Simulation summary

At the RPBE//r²SCAN+rVV10 level, the reaction H* + H* → H2(g) (recombinative desorption) at two neighbouring top atoms (Ga-H and Ga-H) on H-covered GaN(0001), strained by −1.5% in its plane (H on three top atoms in four, 1.02 nm² cell) (remark: r2SCAN+rVV10 missed its lab check on barriers) shows an activation barrier of 2.38 eV and a reverse barrier (from the adsorbed products) of 0.34 eV.

According to r²SCAN+rVV10, a C atom (bonded to 3 H and Si; one of 6 alike) of gaseous bis(trimethylsilyl)selenium (Se(SiMe3)2) (isolated molecule) has a bond length C-H of 1.09 Å and a bond length C-Si of 1.87 Å.

At the r2SCAN level, an In atom (bonded to 5 O; 3.42 Å from the defect) at an O vacancy (charge +2; the missing O was bonded to 3 In; nearest metals In at 2.2 Å, In at 2.6 Å, In at 2.7 Å, In at 3.4 Å and In at 3.7 Å) in amorphous-phase In2O3 (remark: not checked against measurements; a learned potential made the glass; includes a lasting rearrangement of the glass; without the cell's charged background, about 0.2 eV higher per unit of positive charge; with the core hole its sign may differ) shows an initial-state In 1s binding-energy shift (relative to its element's mean in the defect-free film) of 0.31 eV and an initial-state In 1s binding-energy shift (relative to the same atom without the defect) of 0.11 eV.

According to scalar-relativistic CCSD(T), an isolated pair of neutral Kr and Mo atoms (lowest electronic state found, classical scattering by the repulsive part of the potential, by centre-of-mass energy) (remark: not checked against measurements; less sure, as one determinant describes the pair poorly) has a momentum-transfer cross section (at 100 eV) of 4.92 Å², a momentum-transfer cross section (at 300 eV) of 3.05 Å², a momentum-transfer cross section (at 1000 eV) of 1.61 Å² and a momentum-transfer cross section (at 3000 eV) of 0.842 Å².

According to ωB97X-D3(BJ), the product complex of the gas-phase ligand exchange Cu(acac)2 + AlH(CH3)2 → CuH(acac) + Al(acac)(CH3)2 (doublet; acac: acetylacetonate) has a Al-O distance (bond that the reaction forms) of 1.91 Å and a Al-O Mayer bond order (bond that the reaction forms) of 1.04.

At the CCSD(T)//ωB97X-D3(BJ) level, the gas-phase ion-pair dissociation e⁻ + SiClBrI2 → SiClBrI⁺ + I⁻ + e⁻ (remark: not checked against measurements) shows a thermochemical threshold energy at 0 K of 7.46 eV.

According to a collision-limit estimate on CCSD(T)//PBE0-D3(BJ) with Lindemann falloff, the gas-phase reaction Al(iPr-amd)I2 → AlI2 + iPr-amd (iPr-amd: N,N'-diisopropylacetamidinate) (remark: not checked against measurements) has a log10 of an upper bound on the rate constant in s⁻¹ (300 °C, in 100 Pa of N2) of -26.3.

At the r²SCAN-D4//ωB97X-D3(BJ) level, gaseous HfF2(OH)2 (name: difluorodihydroxohafnium) (remark: not checked against measurements; the ion is at best metastable) shows an anion vertical detachment energy of 1.64 eV.

According to PBE0-D3(BJ)//ωB97X-D3(BJ), the gas-phase diatomic LaO dissociating to La + O (remark: not checked against measurements; includes a large, rough spin-orbit shift; an atom's spin-orbit lowering may be too small) has a bond dissociation energy at 0 K of 7.67 eV.

According to RPBE//r²SCAN+rVV10, the reaction C5H5* + H* → CpH (ligand's removal by adsorbed hydrogen; following CpH → C5H5* + H*) on Mo(110) surface, no adsorbates or surface termination groups (1.12 nm² cell) (remark: not checked against measurements) has a reaction energy (to the separated products) of 1.75 eV, a reaction energy (to the adsorbed products, before desorption) of 0.75 eV and a desorption energy of the gaseous product of 1.00 eV.

According to rev-vdW-DF2, Ru(dmbd)(CO)3 adsorbed on Ru(0001) precovered with 7.5 O per nm² (1.59 nm² cell, dmbd: 2,3-dimethylbutadiene) (remark: an adsorbed state may be short-lived) has a net Bader charge on the adsorbate of -0.61 e, a work function change on adsorption of -0.62 eV and a highest harmonic wavenumber of the adsorbate of 3139 cm-1.

According to B2GP-PLYP-D3(BJ)//ωB97X-D3(BJ), the electron-attachment-induced fragmentation of vapor-phase SnH2Cl into SnH2⁻ and neutral Cl (remark: not checked against measurements) has a thermochemical threshold energy at 0 K of 1.68 eV.